Formula, Space group, System, Functional, Remark, Result, observed
TaMoN, "P4/nmm, No. 129", "Cd_Mo defect, 1 in every 8 substituted", r²SCAN+SOC, -, density of electronic states g(E) within roughly 0.4 eV on either side of the Fermi level 0.344 states/eV per atom, -
FrRb2Br3, P-3m1, "(10-10) surface, 17.1 Å film", r²SCAN, -, surface energy 0.3 J/m², -
pyrochlore lanthanum stannate, -, "Cd_Sn defect, 1 in every 8 substituted", PBEsol+D3(BJ), doubtful: it includes the strain energy of another functional's geometry, ΔE_sub 5.8 eV, -
L21 TmPd2Sn, -, -, HSE, -, calculated bandgap energy 0.0 eV, "band gap 0 eV (D0_3 (BiF3 type), a metal, no gap)"
potassium hexafluoroarsenate, "C2/m, No. 12", "(010) slab, 11.5 Å thick", MACE-MPA-0+D3(BJ) (machine-learned potential), -, surface energy 0.2 J/m², -
Sc3Rh, "Pnma, No. 62", -, r²SCAN, -, density of electronic states g(E) within roughly 0.4 eV on either side of the Fermi level 0.933 states/eV per atom, -
NiVO4, "C2/m, No. 12", "(001) slab, 18.0 Å thick", PBEsol+DMFT, -, long-time d-shell moment in the paramagnet (maximum over sites) 1.131 μ_B; largest unscreened (instantaneous) d-shell local moment 1.502 μ_B; quasi-particle mass in units of the bare band mass 3.855, -
Sc3Pd2Zn, "P4/mmm, No. 123", -, GGA-PBEsol, -, atomic volume 18 A^3/atom, -
LaIr2CoAl4, "R-3m, No. 166", "neutral V_Al defect (4-fold site), 32-atom simulation cell", vdW-DF, -, density of electronic states g(E) within roughly 0.4 eV on either side of the Fermi level 0.527 states/eV per atom, -
CeCuOTe, "P4/nmm, No. 129", "(100) slab, 6.0 Å thick", GGA-PBEsol, -, workfunction 2.7 eV, -
La3Ru2Sn7, "P2/m, No. 10", "As_Sn defect (site 2 of 4), 1 in every 14 substituted", r²SCAN+SOC, -, density of electronic states g(E) within roughly 0.4 eV on either side of the Fermi level 0.584 states/eV per atom, -
CsHSe, "P-1, No. 2", "neutral V_Se defect, 36-atom cell, μ_i = μ_i(pure element)", HSE, doubtful: it includes the strain energy of another functional's geometry, ΔE_f 2.2 eV, -
ordered Hf0.5Ti0.5Ir2Ga, "Cmmm, No. 65", -, PET-OMat-S (machine-learned potential), -, bulk modulus B 219 GPa, -
NbNi2, "Fd-3m, No. 227", -, HSEsol, -, density of electronic states g(E) within roughly 0.4 eV on either side of the Fermi level 1.117 states/eV per atom, -
hexagonal samarium oxide, "P-3m1, No. 164", "(0001) slab, 17.3 Å thick", GGA-PBEsol, -, mean nearest-neighbour distance 2.315 Å; slab thickness between the outermost nuclei 15.57 Å; minimum nearest-neighbour distance 2.250 Å, -
BaAu, "Pnma, No. 62", "(100) slab, 16.5 Å thick", MACE-MPA-0 (machine-learned potential), -, surface energy 0.4 J/m², -
Ni3Sb2As2, P21/c, "(010) surface, 15.9 Å film", BLYP, -, workfunction 4.2 eV, -
In2SiS3, "P-1, No. 2", -, r²SCAN+rVV10, -, calculated bandgap energy 1.7 eV, -
RuPtNi2, "P4/mmm, No. 123", -, r²SCAN, -, density of electronic states g(E) within roughly 0.2 eV on either side of the Fermi level 0.954 states/eV per atom, -
ordered MoVS2.5Te1.5, "P3m1, No. 156", "Sb_Te defect (site 1 of 3), 1 in every 9 substituted", rVV10, -, ΔE_sub 0.6 eV, -
MnFe3Ni, "I4mm, No. 107", "(110) slab, 5.9 Å thick", GGA-PBEsol, doubtful, surface energy 2.6 J/m², -
HfV6Ge6, "P6/mmm, No. 191", "Mo_V defect, 1 in every 18 substituted", HSE, -, calculated highest occupied to lowest unoccupied eigenvalue gap 0.000 eV, -
AgIn4AlSe8, "P-42m, No. 111", "neutral H_i defect, 28-atom cell, μ_i = μ_i(pure element)", GGA-PBEsol, "doubtful: the cell, or its vacuum, may be too small for this result", ΔE_f 0.9 eV, -
HfVPd3Te10, P1, "neutral Te vacancy (site 5 of 10), 30-atom cell", HSE, -, density of electronic states g(E) within roughly 0.4 eV on either side of the Fermi level 0.348 states/eV per atom; degree of spin polarisation around E_F 2.75 %; net spin magnetic moment per cell 2.664 μ_B; maximum local spin moment 1.812 μ_B, -
Ca3HfTi2Ir3Ga3, "Imm2, No. 44", -, GGA-PBEsol, -, bulk modulus B 133 GPa, -
Mg5Sn2, C2/c, "neutral Sn vacancy, 28-atom cell, Mg-rich", HSE, doubtful: it includes the strain energy of another functional's geometry, ΔE_f 0.9 eV, -
B2 YbZn, -, "Al_Zn defect, 1 in every 16 substituted", HSE, -, ΔE_sub -0.1 eV, -
Ta3Nb3AsP5, Cm, "neutral P vacancy (next to 2 Nb and 4 Ta), 36-atom cell, from the pure elements", r²SCAN, doubtful, ΔE_f 4.4 eV, -
Ba2HfOS3, "Immm, No. 71", -, MACE-MPA-0 (machine-learned potential), -, modulus of rigidity (Hill average) 26.69 GPa; E_Hill 69.78 GPa; Poisson's ratio ν_H in the Hill approximation 0.307; longitudinal sound velocity v_l (polycrystalline) 4.177 km s⁻¹; transverse sound velocity v_t of the polycrystalline aggregate 2.204 km s⁻¹; elastic Debye temperature θ_D 252.9 K, -
ScZr5Ru4, "P4/mmm, No. 123", "(110) slab, 9.2 Å thick", r²SCAN+rVV10, -, density of electronic states g(E) within roughly 0.2 eV on either side of the Fermi level 0.828 states/eV per atom, -
Mg2PdGa3, "P63/mmc, No. 194", -, PET-OMat-S (machine-learned potential), without LO-TO splitting, highest Γ-point phonon frequency 271 1/cm, -
ordered In0.6Al0.4As, "C2/m, No. 12", "neutral V_Al defect, 30-atom simulation cell", LDA, -, density of electronic states g(E) within roughly 0.4 eV on either side of the Fermi level 0.511 states/eV per atom, -